r2SCAN meta-GGA run on 4H-carborundum, interstitial Ar atom finished: Bader charge of the Ar atom (defect charge +2) = -0.08 e, Bader charge of the Ar atom (defect charge +1) = -0.18 e, Bader charge of the Ar atom (defect charge 0) = -0.23 e